Computed values

Formula; Symmetry; Case; Functional; γ_surf [J/m^2]
(010) HfAsTe surface; No. 71; -; r2SCAN+rVV10; 0.8
(011) ScRhSi2 surface; No. 62; -; r2SCAN; 1.8
(10-1) TiV2C3 surface; No. 12; -; r2SCAN; 1.5
(100) CaB12 surface; No. 225; -; r2SCAN+rVV10; 2.6
(102) Co2Al surface; No. 123; -; r2SCAN; 2.4
(001) Lu2IrGa8 surface; No. 123; -; r2SCAN; 1.1
(10-2) FeCoSi2 surface; No. 4; -; r2SCAN; 2.3
(10-10) AuSb surface; No. 194; -; r2SCAN+rVV10; 0.6
(10-10) Sr3Cu8Sn4 surface; No. 186; -; r2SCAN; 0.9
(11-2) Zr2Ni7 surface; No. 12; spin polarization neglected; r2SCAN; 2.5
(31-1) Cu2Ge3O8 surface; No. 12; -; r2SCAN+U; 0.8
(010) AlSb15Br48 surface; No. 8; -; r2SCAN+rVV10; 0.2
(010) Sr3Ag2Ga9 surface; No. 71; -; r2SCAN; 0.8
Ca3MoO6; R-3; (11-20) surface; r2SCAN; 0.9
(211) MgIn2SnAs4 surface; No. 121; -; r2SCAN+rVV10; 0.8
Gd3BiO3; C2/m; (10-2) surface; r2SCAN+rVV10; 0.9
(10-1) Sr2Zn2As3 surface; No. 12; -; r2SCAN; 0.6
(310) NbW7 surface; No. 229; -; r2SCAN; 3.9
(211) ordered GaSb0.75As0.25 surface; No. 121; -; r2SCAN; 0.7
(20-3) KBa7Sr8O16 surface; No. 12; -; r2SCAN; 0.7
CdSiN2; Pmc21; (120) surface; r2SCAN; 1.4
(110) ordered CuAlSe1.5S0.5 surface; No. 5; -; r2SCAN; 0.5
(011) Ru3AuAl4 surface; No. 47; -; r2SCAN; 2.4
(101) Ti3Si surface; No. 86; -; r2SCAN; 2.0